Computed values

(0 0 1) NaCl-type yttrium antimonide surface, 12.2 Å thick; r²SCAN+rVV10; computed band gap: 0.00 eV
Se (selenium) in P3_121, No. 152; r²SCAN+rVV10; computed band gap: 1.06 eV [measured: band gap 1.74 eV (hexagonal, 300 K)]
MoSeTe in P63mc, sheet, 4 layers; rev-vdW-DF2; computed band gap: 0.00 eV
(0 0 1) SnNiCu2 surface in Cmcm, No. 63, 4.3 Å thick; BLYP; computed band gap: 0.00 eV
ordered AlAs0.25P0.75 in P-43m, No. 215; r²SCAN+D3(BJ); computed band gap: 1.62 eV
diamond cubic Si in Fd-3m; HSE06; computed band gap: 1.19 eV [measured: band gap 1.17 eV (diamond)]
YPaO4 in I41/amd; optB86b-vdW; computed band gap: 2.88 eV
ScAlO3 (scandium aluminate) in R3c, No. 161; PBE0; computed band gap: 7.50 eV
(1 1 0) zinc blende ZnSe surface, 11.9 Å thick; HSE06@PBE; computed band gap: 2.68 eV [measured: bulk ZnSe (zincblende, F-43m): band gap 2.71 eV (300 K)]
Li2CS2O in Cc, No. 9; PBE; computed band gap: 1.91 eV
Ga3In2NaO6, two-dimensional structure; PW91; computed band gap: 0.00 eV
ordered Ga0.5Al0.5N, (11-20) slab, ~8 Å thick, outermost Al replaced by In; PW91; computed band gap: 1.46 eV